Calculated properties

La2B4O9 (P-1)
functional: r2SCAN shifted to the HSE06 gap
direct optical absorption onset E<sub>onset</sub> at 1 μm⁻¹: 6.98 eV
computed energy difference ΔE (absorption onset minus band gap): 0.09 eV
direct optical absorption onset E<sub>onset</sub> at 10 μm⁻¹: 7.35 eV
α<sub>dir</sub>(589 nm): 0.00 per μm
photovoltaic efficiency limit of a 0.5 μm film from direct optical transitions: 0.0 %

Cs<sub>2</sub>ZnSiSe<sub>4</sub> (Fddd)
functional: r2SCAN+rVV10 shifted to the HSE06 gap
direct optical absorption onset E<sub>onset</sub> at 1 μm⁻¹: 3.87 eV
computed energy difference ΔE (absorption onset minus band gap): 0.37 eV
direct optical absorption onset E<sub>onset</sub> at 10 μm⁻¹: 4.69 eV
α<sub>dir</sub>(589 nm): 0.00 per μm
photovoltaic efficiency limit of a 0.5 μm film from direct optical transitions: 0.2 %

SrAl<sub>2</sub>S<sub>4</sub> (I422)
functional: r2SCAN shifted to the HSE06 gap
direct optical absorption onset E<sub>onset</sub> at 1 μm⁻¹: 5.33 eV
computed energy difference ΔE (absorption onset minus band gap): 0.38 eV
direct optical absorption onset E<sub>onset</sub> at 10 μm⁻¹: 5.67 eV
α<sub>dir</sub>(589 nm): 0.00 per μm
photovoltaic efficiency limit of a 0.5 μm film from direct optical transitions: 0.0 %

Tl<sub>2</sub>TiBr<sub>2</sub>Cl<sub>4</sub> (C2/m)
functional: r2SCAN+rVV10 shifted to the HSE06 gap
direct optical absorption onset E<sub>onset</sub> at 1 μm⁻¹: 2.90 eV
computed energy difference ΔE (absorption onset minus band gap): 0.28 eV
direct optical absorption onset E<sub>onset</sub> at 10 μm⁻¹: 3.13 eV
α<sub>dir</sub>(589 nm): 0.00 per μm
photovoltaic efficiency limit of a 0.5 μm film from direct optical transitions: 5.2 %

AgNbO<sub>3</sub> (R3c)
functional: r2SCAN shifted to the HSE06 gap
direct optical absorption onset E<sub>onset</sub> at 1 μm⁻¹: 3.56 eV
computed energy difference ΔE (absorption onset minus band gap): 0.08 eV
direct optical absorption onset E<sub>onset</sub> at 10 μm⁻¹: 3.81 eV
α<sub>dir</sub>(589 nm): 0.00 per μm
photovoltaic efficiency limit of a 0.5 μm film from direct optical transitions: 1.0 %

CaSO<sub>4</sub> (I4<sub>1</sub>/amd)
functional: r2SCAN shifted to the HSE06 gap
direct optical absorption onset E<sub>onset</sub> at 1 μm⁻¹: 8.71 eV
computed energy difference ΔE (absorption onset minus band gap): 0.68 eV
direct optical absorption onset E<sub>onset</sub> at 10 μm⁻¹: 8.94 eV
α<sub>dir</sub>(589 nm): 0.00 per μm
photovoltaic efficiency limit of a 0.5 μm film from direct optical transitions: 0.0 %

Rb<sub>2</sub>CdZn<sub>2</sub>S<sub>4</sub> (C2/m)
functional: r2SCAN+rVV10 shifted to the HSE06 gap
direct optical absorption onset E<sub>onset</sub> at 1 μm⁻¹: 3.64 eV
computed energy difference ΔE (absorption onset minus band gap): 0.63 eV
direct optical absorption onset E<sub>onset</sub> at 10 μm⁻¹: 4.36 eV
α<sub>dir</sub>(589 nm): 0.00 per μm
photovoltaic efficiency limit of a 0.5 μm film from direct optical transitions: 0.8 %

Rb<sub>6</sub>AuBr<sub>3</sub>Cl<sub>2</sub> (C2/m)
functional: r2SCAN+rVV10 shifted to the HSE06 gap
direct optical absorption onset E<sub>onset</sub> at 1 μm⁻¹: 4.10 eV
computed energy difference ΔE (absorption onset minus band gap): 0.04 eV
direct optical absorption onset E<sub>onset</sub> at 10 μm⁻¹: 4.10 eV
α<sub>dir</sub>(589 nm): 0.00 per μm
photovoltaic efficiency limit of a 0.5 μm film from direct optical transitions: 0.0 %